DFT results

Compound	System	Theory	Remark	avg. bond length (stretching bonds) [Å]
alpha-cristobalite SiO2 (101) surface carrying 4.9 × 10¹⁴ single silanols/cm²	band of the O-H stretch of hydrogen-bonded OH bonded to Hf and Si (one mode per cell) at the reacting site after the step O-Hf(C5H5)(OH)2* + H2O → O-Hf(OH)3* + CpH (earlier: HfCp(NMe2)3 binds at O-H and loses NMe2 as HNMe2, then H2O replaces the grafted group's NMe2 with OH, releasing HNMe2 (twice)), 1.6 nm² cell	DFT-PBEsol	the product may have lower forms	1.007
clean Si(001)-2×1	band of the symmetric Sn-H stretch of SnH3 bonded to Ge (one mode per cell) at the reacting site after the step SnH4(g) → SnH3* + H* (at neighbouring atoms of two dimers in one row (bare Ge and bare Ge)), 2.4 nm² cell	rev-vdW-DF2	the product may have lower forms	1.725
amorphous InGaZnO4 with a surface OH density of 6.9 nm⁻²	band of the Si-H stretch of SiH2 bonded to two O (the higher in wavenumber of 2 such; one mode per cell) at the reacting site after the step O-H* + O-SiH3* → (O)2SiH2* + H2 (earlier: SiH3(NiPr2) binds at O-H and loses NiPr2 as HNiPr2), 1.2 nm² cell	DFT-PBEsol	one small patch, and a learned potential made the glass; the product may have lower forms	1.498